Computed values

[DFT (LDA)] SnGeSi2O8 [Cmmm], neutral Si vacancy, 24-atom cell (remark: doubtful: the moment doesn't fit the electron count, so bands are partly filled on this k-mesh): net spin magnetization integrated over the cell = 3.767 μB, largest on-site spin moment = 0.357 μB
[DFT (LDA)] alumina [R3m, #160], germanium atom occupying an aluminum lattice site (GeAl) (5-fold site), on 1 of 14 sublattice sites (remark: doubtful): net spin magnetization integrated over the cell = 0.926 μB
[AM05] ZrO2 [Ccce], N substituting for O, under -3.6% of biaxial strain in the (110) plane, 25% N: net spin magnetization integrated over the cell = 0.963 μB, largest on-site spin moment = 0.436 μB
[TPSS] Si7Ge [P-43m], Sb substituting for Ge, 1 in 4 (remark: doubtful): net spin magnetization integrated over the cell = 0.257 μB, largest on-site spin moment = 0.005 μB
[HSEsol] InAl5Sb6 [C222, #21], neutral missing aluminum atom (VAl) (site 2 of 3), 24-atom simulation cell (remark: doubtful): net spin magnetization integrated over the cell = 0.000 μB, largest on-site spin moment = 0.000 μB
[DFT-PBE] MgCdZnTe3 [P3m1], Ga substituting for Zn, 1 in 4 (remark: doubtful: the moment doesn't fit the electron count, so bands are partly filled on this k-mesh): net spin magnetization integrated over the cell = 0.556 μB, largest on-site spin moment = 0.116 μB
[DFT-PBE] ScAlN2 [P3m1], S substituting for N (site 3 of 6), 1 in 18: net spin magnetization integrated over the cell = 1 μB, largest on-site spin moment = 0.174 μB
[PBEsol+D3] In2Ga2STe3 [P3m1, #156], magnesium atom occupying an indium lattice site (MgIn) (next to 1 In and 3 S), Mg doping level: 12.5% (remark: doubtful): net spin magnetization integrated over the cell = 0.000 μB, largest on-site spin moment = 0.000 μB
[LAK] B2NP [P3m1], neutral P-on-B antisite (4-fold site), 36-atom cell (remark: doubtful): net spin magnetization integrated over the cell = 0.222 μB, largest on-site spin moment = 0.042 μB
[DFT-PBEsol] tetragonal spinel manganese(II,III) oxide, chromium atom occupying a manganese lattice site (CrMn) (site 1 of 2), on 1 of 12 sublattice sites: net spin magnetization integrated over the cell = 13 μB, largest on-site spin moment = 4.027 μB
[HSEsol] rutile titanium dioxide, fluorine atom occupying an oxygen lattice site (FO), on 1 of 16 sublattice sites (remark: doubtful): net spin magnetization integrated over the cell = 1 μB
[HSEsol] SnGeSiN4 [Pm, #6], aluminum atom occupying a tin lattice site (AlSn) (site 1 of 2), on 1 of 4 sublattice sites (remark: doubtful): net spin magnetization integrated over the cell = 1 μB